Simulation summary

DFT-PBEsol predicts that the band of the Si-O stretch of OH bonded to Si (mixed with the motion of the slab's own bonds; 5 modes per cell) at the reacting site after the step O-SiMe3* + Si2Cl6 → O-Si(SiCl3)Cl2* + SiMe3Cl (earlier: SiMe3(NMe2) binds at O-H and loses NMe2 as HNMe2; SiCl3 = trichlorosilyl) on α-cristobalite SiO2(101) surface with 4.9 single silanol groups per nm² (1.6 nm² surface cell) (remark: not checked against measurements; the product may have lower forms; rough, from few k-points) has an infrared intensity per cell, sum of the two in-plane polarizations of 300 km/mol.